otherwise H-covered Si(110), band of the Si-H stretch of SiH bonded to three Si (one mode per cell) at the reacting site after the step Cl* + H* → HCl(g) (at two top atoms that face each other across a trough (Ge-Cl and Ge-H)), 1.3 nm² cell | rev-vdW-DF2 (remark: not checked against measurements; the product may have lower forms) | I$_{IR}$ per cell (E ⊥ surface): 8.1 km/mol
adsorbate-free Co (0001) facet, surface Co atom (bonded to H and 9 Co; 0.1 Å above the adsorbate-free surface's top heavy atom) beside intact adsorbed SiH(NMe2)3, adsorbed at a surface density of 1.19 × 10¹⁴ per cm² | PBEsol ΔSCF on r2SCAN+rVV10 geometries (remark: its lab check passed, but had no case like this; its calibration, in a metal, may not carry over; at best metastable, as a reacted form is lower; about the mean of a spin-split line) | binding energy of the Co 2p3/2 photoemission line (zero at the Fermi level, calibrated using one measured line): 778.21 eV
aqueous cleavage of the Si-O bond of Si(OH)2-O in the ring Si(OH)2O(SiH2O)2 (a cluster model of strained SiO2) by HF2⁻ with NH4⁺, 3 additional explicit water molecules, 1 M preassociated etchant, associative pathway | PBE0-D3(BJ)/SMD//B3LYP-D4 (remark: this method missed its lab check; the change with temperature is unreliable) | lg(k/s⁻¹) per bond from Eyring theory at 80 °C and c(preassociated etchant) = 1 mol/L: 3.3
homogeneous gas-phase protolytic reaction between TiBr$_{4}$ and PH$_{3}$ producing Ti(PH$_{2}$)Br$_{3}$ and HBr | ωB97X-D3(BJ) | change in entropy from reactants to products at 298 K and 1 bar: 22.4 J/(mol K) | ΔZPVE from reactants to products: -5.7 kJ mol⁻¹